DFT results

Q: What does DFT-r2SCAN give for the NiAs-type PtSn(10-10) surface (thickness t = 7.1 Å)?
A: The mean NN distance is 2.687 Å, the film thickness (nucleus to nucleus) is 5.627 Å and the minimum distance between any two atoms is 2.672 Å.

Experiment gives Pd (fcc, Fm-3m) a work function of 5.12 eV.
Q: What does DFT-PBE give for the Pd(001) surface (Fm-3m, No. 225) (thickness t = 7.9 Å)?
A: The electron work function is 5.1 eV.